AlGaInAs3 (Cm) | LDA (remark: doubtful: it includes the strain energy of another functional's geometry) | formation energy: -0.29 eV atom⁻¹
hexagonal GeSb2Te4 (R-3m) | r2SCAN+rVV10 | formation energy: -0.10 eV atom⁻¹ [lab value: formation enthalpy = -79.14 kJ/mol (layered tetradymite-like, 298 K, silver-saturated, extrapolated from 455-505 K, EMF of galvanic cells)]